Calculated properties

first intermediate in the aqueous cleavage of the Si-Sb bond of SiH2(OH)-SbH2 (a cluster model of antimony-doped silicon) by HF, 3 further explicit waters, etchant at 1 mol/L, associative path; at this point: adduct
functional: ωB97M-V/SMD//B3LYP-D4
Si-Sb WBO (bond to leaving group): 0.69
IAO charge on the central Si atom: 1.11 e
leaving Sb atom charge (IAO): -0.15 e
Si-F WBO (newly formed bond): 0.41

SiH2(OH)-SbH2 in water, unreacted, with the bond to be attacked shown as a dash
functional: ωB97M-V/SMD//B3LYP-D4
Si-Sb WBO (bond to leaving group): 0.99
IAO charge on the central Si atom: 0.86 e
leaving Sb atom charge (IAO): 0.19 e
E_HOMO: -8.729 eV
lowest unoccupied molecular orbital (LUMO) energy (state may be diffuse): 1.001 eV